Calculated properties

Q: What does TASK give for Ga replacing Si near the interface of SiO₂ on the polar GaN surfaces (1.3 Å into the amorphous SiO2 from interface 2, the N face, (000-1), of GaN against SiO2, at a site bonded to 1 N + 3 O) (remark: one site in one model; involves a charge at which the stack's own anions bond to each other; the same calculation in HSE06 missed its lab check)?
A: The effective correlation energy U_eff at charge state 0 is -1.17 eV.